DFT results

DFT (LDA) run on Pd9CdIn2 (P-3m1) finished: formation energy per atom = -0.38 eV/atom
hybrid DFT (HSE06) run on Be3HgSTe3 (#38) finished: formation energy per atom = -0.49 eV/atom
LAK run on ScIr2Al3 (P6/mmm) finished: formation energy per atom = -0.90 eV/atom
hybrid DFT (HSE06) run on VTa3Nb2C6 (P3m1) (remark: doubtful: it includes the strain energy of another functional's geometry) finished: formation energy per atom = -0.67 eV/atom
DFT-PBEsol run on copper gallium telluride (CuGaTe2) (#166) finished: formation energy per atom = -0.10 eV/atom [experimental value: CuGaTe2 (I-42d): formation enthalpy -168.2 kJ/mol]
DFT (r2SCAN) run on HgNa2Te2 (#139) finished: formation energy per atom = -0.71 eV/atom
TM run on AuSnAs (P3m1) finished: formation energy per atom = -0.03 eV/atom
DFT (LDA) run on BaNa2S2Se2Sn (#5) (remark: doubtful: it includes the strain energy of another functional's geometry) finished: formation energy per atom = -1.19 eV/atom